Calculations on xenotime-type LuPO4 with the study of doping limits (r2SCAN, against HSE06's band edges) yield an n-type doping limit below the CBM of 1.88 eV and a p-type pinning energy relative to the VBM of 0.57 eV.

Calculations on tetragonal Ga2GeS (I-42d) with the study of doping limits (r2SCAN, against HSE06's band edges) yield an n-type doping limit below the CBM of 0.28 eV and a p-type pinning energy relative to the VBM of 0.21 eV.

With the study of doping limits (r2SCAN, against HSE06's band edges), we obtain for tetragonal CuIn2PS2 (I-4m2) an n-type doping limit below the CBM of -0.41 eV, a p-type pinning energy relative to the VBM of 0.44 eV and a doping limit (lesser of n-type and p-type) of -0.41 eV.

With the study of doping limits (r2SCAN+rVV10, against HSE06's band edges), we obtain for monoclinic LaCuTeSe (P2_1/c) an n-type doping limit below the CBM of 0.45 eV, a p-type pinning energy relative to the VBM of -0.29 eV and a max(n-type doping limit below CBM, p-type doping limit above VBM) of 0.45 eV.

Calculations on orthorhombic YSe2 (Immm) with the study of doping limits (r2SCAN+rVV10, against HSE06's band edges) yield an n-type doping limit below the CBM of 0.807 eV.

With the study of doping limits (r2SCAN, against HSE06's band edges), we obtain for CdSnP2 chalcopyrite an n-type doping limit below the CBM of -0.379 eV and a p-type pinning energy relative to the VBM of 0.15 eV.

With the study of doping limits (r2SCAN, against HSE06's band edges), we obtain for orthorhombic CaTi2SnO6 (Amm2) an n-type doping limit below the CBM of 0.74 eV and a p-type pinning energy relative to the VBM of 0.49 eV.

Calculations on zinc blende AlAs (F-43m) with the study of doping limits (r2SCAN+rVV10, against HSE06's band edges) yield an n-type doping limit below the CBM of -0.56 eV and a p-type pinning energy relative to the VBM of -0.34 eV.

With the study of doping limits (r2SCAN, against HSE06's band edges), we obtain for kesterite Ag2ZnSiS4 an n-type doping limit below the CBM of 1.189 eV and a p-type pinning energy relative to the VBM of 0.24 eV.

With the study of doping limits (r2SCAN, against HSE06's band edges), we obtain for orthorhombic Sr2La2O5 (Cmce) an n-type doping limit below the CBM of 0.73 eV and a p-type pinning energy relative to the VBM of 1.42 eV.

With the study of doping limits (r2SCAN, against HSE06's band edges), we obtain for Ag2InAlSe4 (I-4) an n-type doping limit below the CBM of 0.21 eV and a p-type pinning energy relative to the VBM of 0.07 eV.

With the study of doping limits (r2SCAN+rVV10, against HSE06's band edges), we obtain for orthorhombic Li2CdSnS4 (Pmn2_1) an n-type doping limit below the CBM of 0.64 eV, a p-type pinning energy relative to the VBM of 1.07 eV and a max(n-type doping limit below CBM, p-type doping limit above VBM) of 1.07 eV.

Calculations on orthorhombic ordered Hg0.25Cd0.75O (Pmn2_1) with the study of doping limits (r2SCAN, against HSE06's band edges) yield an n-type doping limit below the CBM of -1.58 eV and a p-type pinning energy relative to the VBM of 0.78 eV.

With the study of doping limits (r2SCAN+rVV10, against HSE06's band edges), we obtain for orthorhombic BiSbS3 (Pnma) an n-type doping limit below the CBM of 0.082 eV and a p-type pinning energy relative to the VBM of 0.49 eV.

With the study of doping limits (r2SCAN, against HSE06's band edges), we obtain for kesterite AgCuZnSnSe4 an n-type doping limit below the CBM of 0.01 eV and a p-type pinning energy relative to the VBM of 0.27 eV.

With the study of doping limits (r2SCAN+rVV10, against HSE06's band edges), we obtain for monoclinic Ag2HgSiSeS3 (Pc) an n-type doping limit below the CBM of 0.77 eV.

Calculations on trigonal YSc2N3 (P-3m1) with the study of doping limits (r2SCAN, against HSE06's band edges) yield an n-type doping limit below the CBM of -2.11 eV and a p-type pinning energy relative to the VBM of 0.01 eV.

With the study of doping limits (r2SCAN, against HSE06's band edges), we obtain for triclinic SrWN3 (P1) an n-type doping limit below the CBM of -0.45 eV, a p-type pinning energy relative to the VBM of 1.53 eV and a max(n-type doping limit below CBM, p-type doping limit above VBM) of 1.53 eV.

Calculations on zinc blende ZnS (F-43m) with the study of doping limits (r2SCAN, against HSE06's band edges) yield an n-type doping limit below the CBM of 0.117 eV and a p-type pinning energy relative to the VBM of -0.36 eV.

With the study of doping limits (r2SCAN+rVV10, against HSE06's band edges), we obtain for hexagonal La3AgSiS7 (P6_3) an n-type doping limit below the CBM of 0.882 eV.

Calculations on trigonal InSiTe3 (P-31m) with the study of doping limits (r2SCAN+rVV10, against HSE06's band edges) yield an n-type doping limit below the CBM of -0.41 eV and a p-type pinning energy relative to the VBM of -0.06 eV.

With the study of doping limits (r2SCAN, against HSE06's band edges), we obtain for hexagonal Ga2Se3 (P6_1) an n-type doping limit below the CBM of 0.05 eV and a p-type pinning energy relative to the VBM of -0.07 eV.

Calculations on tetragonal ZnInAlTe4 (I-4) with the study of doping limits (r2SCAN+rVV10, against HSE06's band edges) yield an n-type doping limit below the CBM of 0.37 eV, a p-type pinning energy relative to the VBM of 0.55 eV and a doping limit (lesser of n-type and p-type) of 0.37 eV.

With the study of doping limits (r2SCAN+rVV10, against HSE06's band edges), we obtain for MgHgCd2S4 (I-42m) an n-type doping limit below the CBM of -0.16 eV, a p-type pinning energy relative to the VBM of 0.31 eV and a doping limit (lesser of n-type and p-type) of -0.16 eV.